DFT results

When the (100) surface of BaAg2BiAs (space group P4/nmm) (9.4 Å film) is calculated with PBEsol, the average nearest-neighbour interatomic distance is 2.773 Å, the slab thickness d between the centres of the outermost atoms is 7.286 Å and the minimum interatomic distance is 2.531 Å.

When the (001) surface of Ti2TaNbO8 (space group Immm) (10.1-Å-thick slab) is calculated with r2SCAN, the average nearest-neighbour interatomic distance is 1.943 Å, the slab thickness d between the centres of the outermost atoms is 9.292 Å and the minimum interatomic distance is 1.844 Å.

We ran r2SCAN on the (110) surface of WRh (space group P4/mmm) (7.7-Å-thick slab) and found that its average nearest-neighbour interatomic distance is 2.636 Å, its slab thickness d between the centres of the outermost atoms is 5.684 Å and its minimum interatomic distance is 2.611 Å.

We ran r2SCAN on the (11-20) surface of Ti3AgS6 (space group R-3) (8.8-Å-thick slab) and found that its average nearest-neighbour interatomic distance is 2.367 Å, its slab thickness d between the centres of the outermost atoms is 8.457 Å and its minimum interatomic distance is 2.285 Å.

We ran r2SCAN on the (100) surface of Hf2Zr3C5 (space group C2/m) (9.5-Å-thick slab) and found that its average nearest-neighbour interatomic distance is 2.199 Å, its slab thickness d between the centres of the outermost atoms is 8.246 Å and its minimum interatomic distance is 2.139 Å.

We ran r2SCAN on the (110) surface of Ta3Pt4 (space group I4/mmm) (9.5-Å-thick slab) and found that its average nearest-neighbour interatomic distance is 2.642 Å, its slab thickness d between the centres of the outermost atoms is 7.184 Å and its minimum interatomic distance is 2.621 Å.

When the (110) surface of CaLa2Pt2PdSn3 (space group Amm2) (7.9-Å-thick slab) is calculated with r2SCAN, the average nearest-neighbour interatomic distance is 2.786 Å, the slab thickness d between the centres of the outermost atoms is 7.280 Å and the minimum interatomic distance is 2.592 Å.

We ran HSE06 on the (11-20) surface of ZnGa4As4S (space group R3m) (4.0-Å-thick slab) and found that its average nearest-neighbour interatomic distance is 2.352 Å, its slab thickness d between the centres of the outermost atoms is 2.569 Å and its minimum interatomic distance is 2.259 Å.

We ran r2SCAN on the (100) surface of HfNb4N5 (space group I4/m) (14.1-Å-thick slab) and found that its average nearest-neighbour interatomic distance is 2.133 Å, its slab thickness d between the centres of the outermost atoms is 13.41 Å and its minimum interatomic distance is 2.046 Å.

When a (11-20) film of Cs2KI3 (about 10 Å thick ({110} on the underlying cubic axes), with Na for the outermost Cs) is calculated with PBEsol, the average nearest-neighbour interatomic distance is 3.277 Å, the geometric thickness (center to center of the outermost atoms) is 7.781 Å and the nearest-neighbour distance from a substitution site to the rest of the slab is 3.106 Å.

When the (010) surface of La2IrPd (space group P21/m) (6.5-Å-thick slab) is calculated with PBEsol, the average nearest-neighbour interatomic distance is 2.846 Å, the slab thickness d between the centres of the outermost atoms is 4.290 Å and the minimum interatomic distance is 2.767 Å.

When a nanosheet of LuScS2Br2 (space group Pmm2) (2 layers thick) is calculated with r²SCAN+D3(BJ), the average nearest-neighbour interatomic distance is 2.632 Å, the geometric thickness (center to center of the outermost atoms) is 13.99 Å and the average interlayer distance d is 8.047 Å.

We ran r2SCAN on the (110) surface of CeN (space group Fm-3m) (3.5-Å-thick slab) and found that its average nearest-neighbour interatomic distance is 2.195 Å, its slab thickness d between the centres of the outermost atoms is 1.856 Å and its minimum interatomic distance is 2.195 Å.

We ran HSE06 on the (100) surface of Lu2TlF7 (space group Cmmm) (10.3 Å film) and found that its average nearest-neighbour interatomic distance is 2.225 Å, its slab thickness d between the centres of the outermost atoms is 9.755 Å and its minimum interatomic distance is 2.073 Å.

When the (100) surface of HfTaAu (space group P4/nmm) (6.9-Å-thick slab) is calculated with r2SCAN, the average nearest-neighbour interatomic distance is 2.756 Å, the slab thickness d between the centres of the outermost atoms is 5.187 Å and the minimum interatomic distance is 2.744 Å.

When the (100) surface of MnAu3 (space group I4/mmm) (8.0-Å-thick slab) is calculated with PBEsol, the average nearest-neighbour interatomic distance is 2.791 Å, the slab thickness d between the centres of the outermost atoms is 6.005 Å and the minimum interatomic distance is 2.775 Å.

We ran r2SCAN on the (010) surface of MnP-type IrSi (6.5-Å-thick slab) and found that its average nearest-neighbour interatomic distance is 2.316 Å, its slab thickness d between the centres of the outermost atoms is 4.681 Å and its minimum interatomic distance is 2.307 Å.

We ran r2SCAN on the (101) surface of Ti4SiBi2 (space group I4/mcm) (11.1-Å-thick slab) and found that its average nearest-neighbour interatomic distance is 2.613 Å, its slab thickness d between the centres of the outermost atoms is 10.02 Å and its minimum interatomic distance is 2.457 Å.

We ran PBEsol on the (001) surface of PdPS (space group P213) (8.7 Å film) and found that its average nearest-neighbour interatomic distance is 2.200 Å, its slab thickness d between the centres of the outermost atoms is 7.012 Å and its minimum interatomic distance is 2.095 Å.

When the (100) surface of NbNiAs (space group Pnma) (6.2-Å-thick slab) is calculated with r2SCAN, the average nearest-neighbour interatomic distance is 2.406 Å, the slab thickness d between the centres of the outermost atoms is 5.828 Å and the minimum interatomic distance is 2.253 Å.

We ran r2SCAN on the (110) surface of PdNi2Sn4 (space group C2/m) (3.9-Å-thick slab) and found that its average nearest-neighbour interatomic distance is 2.561 Å, its slab thickness d between the centres of the outermost atoms is 2.845 Å and its minimum interatomic distance is 2.528 Å.

We ran r2SCAN on the (11-20) surface of Pd2AsTe (space group P-6m2) (4.0-Å-thick slab) and found that its average nearest-neighbour interatomic distance is 2.504 Å, its slab thickness d between the centres of the outermost atoms is 2.875 Å and its minimum interatomic distance is 2.446 Å.

We ran HSE06+D3 on a nanosheet of ScI3 (space group R-3) (3 layers thick) and found that its average nearest-neighbour interatomic distance is 2.882 Å, its geometric thickness (center to center of the outermost atoms) is 17.40 Å and its average interlayer distance d is 7.027 Å.

When a (0001) surface slab of CoPd (t_film ≈ 8 Å, surface ∥ parent {111}_cubic, outermost Pd → Pt) is calculated with PBEsol, the average nearest-neighbour interatomic distance is 2.511 Å, the geometric thickness (center to center of the outermost atoms) is 6.126 Å and the nearest-neighbour distance from a substitution site to the rest of the slab is 2.623 Å.